wolframite-type scandium orthoniobate in P2/c, #13 by G0W0 from r2SCAN → calculated least direct gap by G0W0, before the exciton 5.54 eV
In4Se3 in Pnnm by G0W0 from r2SCAN → calculated least direct gap by G0W0, before the exciton 0.78 eV
wolframite indium orthotantalate in P2/c, #13 by G0W0 from r2SCAN → calculated least direct gap by G0W0, before the exciton 5.94 eV
tetragonal germanium ditelluride in I-42d, #122 by G0W0 from r2SCAN → calculated least direct gap by G0W0, before the exciton 1.72 eV
orthorhombic Mg2VN3 in Cmc21, #36, gap: G0W0 by G0W0 from r2SCAN → calculated least direct gap by G0W0, before the exciton 3.72 eV
double perovskite Ba2InSbO6 by G0W0 from r2SCAN → calculated least direct gap by G0W0, before the exciton 3.22 eV
hafnon (hafnium orthosilicate) by G0W0 from r2SCAN → calculated least direct gap by G0W0, before the exciton 8.64 eV
hexagonal BaGeTeO6 in P-6c2, #188 by G0W0 from r2SCAN → calculated least direct gap by G0W0, before the exciton 6.28 eV
cubic Cs2NaScI6 in Fm-3m, #225 by G0W0 from r2SCAN → calculated least direct gap by G0W0, before the exciton 4.59 eV
SnSi3O8 in P3221, gap: G0W0 by G0W0 from r2SCAN → calculated least direct gap by G0W0, before the exciton 7.33 eV
orthorhombic IrSbS in Pca21, #29 by G0W0 from r2SCAN → calculated least direct gap by G0W0, before the exciton 2.16 eV
orthorhombic BaTeS3 in Pnma, #62 by G0W0 from r2SCAN → calculated least direct gap by G0W0, before the exciton 3.35 eV
cubic trimagnesium dinitride in Ia-3, #206 by G0W0 from r2SCAN → calculated least direct gap by G0W0, before the exciton 3.32 eV
tetragonal SrSn3Te4 in P4/mmm, #123 by G0W0 from r2SCAN → calculated least direct gap by G0W0, before the exciton 0.59 eV
λ-praseodymium orthoborate by G0W0 from r2SCAN (remark: 4f levels left out) → calculated least direct gap by G0W0, before the exciton 7.58 eV
trigonal HfGe2O6 in P-31m, #162, gap: G0W0 by G0W0 from r2SCAN → calculated least direct gap by G0W0, before the exciton 6.76 eV
AsHS2 in Pna21, gap: G0W0 by G0W0 from r2SCAN → calculated least direct gap by G0W0, before the exciton 4.21 eV
monoclinic bismuth trioxide by G0W0 from r2SCAN → calculated least direct gap by G0W0, before the exciton 3.66 eV
rhombohedral NdBiAl2O6 in R3, #146, gap: G0W0 by G0W0 from r2SCAN (remark: 4f levels left out) → calculated least direct gap by G0W0, before the exciton 4.88 eV
caesium silver bismuth chloride double perovskite in Fm-3m, #225 by G0W0 from r2SCAN → calculated least direct gap by G0W0, before the exciton 4.50 eV
triclinic Sr3Ga4O9 in P-1, #2 by G0W0 from r2SCAN → calculated least direct gap by G0W0, before the exciton 5.59 eV
monoclinic trilithium borate in P21/c, #14 by G0W0 from r2SCAN → calculated least direct gap by G0W0, before the exciton 9.08 eV
orthorhombic dipotassium tritelluride in Pnma, #62 by G0W0 from r2SCAN → calculated least direct gap by G0W0, before the exciton 1.77 eV
orthorhombic Rb2Te3 in Pnma, #62 by G0W0 from r2SCAN → calculated least direct gap by G0W0, before the exciton 1.91 eV